Computed values

- lanthanum yttrium oxide LaY3O6 [R-3, rhombohedral], ordering with R3 symmetry, 12% of pairs unlike: r2SCAN (remark: doubtful: it includes the strain energy of another functional's geometry) total energy with respect to the R3 configuration with 50% unlike-atom pairs 8.266 meV atom⁻¹
- ordered Al0.5In1.5O3 [R32, rhombohedral], ordering with R3 symmetry, 38% of pairs unlike: LDA total energy with respect to the R3 configuration with 50% unlike-atom pairs 4.490 meV atom⁻¹